Calculated properties

| formula | system | theory | remark | net number of Rh atoms deposited per unit area per cycle at 100 °C [atoms/nm²] |
|---|---|---|---|---|
| thermal ALD of Rh on Rh(100) from Rh(hfac)(CO)2, then O3 | doses: 10 Pa for 2 s then 100 Pa for 10 s, with 5 s purges, hfac: hexafluoroacetylacetonate | a mean-field microkinetic model on RPBE//rev-vdW-DF2 (worse than guessing on published processes) | this model missed its lab check; depends on steps whose barriers are unknown; the model has no sink for the precursor's carbon, so any that stays limits growth; saturation is unsure, as dense layers rebuild the surface; no growth of Rh, with solid RhO2 favoured; that may be false, as this functional puts deposition too far uphill | 0.00 |